According to GGA-PBE, rhombohedral Sc4GaN5 in R-3m, No. 166 has a length of lattice vector a of 3.171 Å, a lattice constant c of 38.36 Å, a calculated density of 4.766 g/cc and an average nearest-neighbor distance ⟨dNN⟩ of 2.227 Å.

At the GGA-PBEsol level, tetragonal RuCoAl2 in P4/mmm, No. 123 (+1% uniaxial strain along [110]) shows a length of lattice vector a of 4.114 Å, a lattice constant c of 2.941 Å, a calculated density of 7.138 g/cc, an average nearest-neighbor distance ⟨dNN⟩ of 2.529 Å, a shortest Al nearest-neighbour distance of 2.529 Å and a maximum distance from Al to its first-shell neighbors of 2.529 Å.